{"formula": "reaction RhF₂(OH)(g) + e⁻ → RhF(OH)⁺(g) + F⁻(g) + e⁻", "xc": "ωB97M-V//ωB97X-D3(BJ)", "remark": "not checked against measurements", "thermochemical threshold energy at 0 K [eV]": 9.42}
{"formula": "gas-phase dissociative electron attachment e⁻ + HfCpF2 → HfF2 + Cp⁻", "xc": "ωB97M-V//ωB97X-D3(BJ)", "remark": "not checked against measurements; the spin-orbit correction may lower a closed shell slightly too much", "thermochemical threshold energy at 0 K [eV]": 2.46}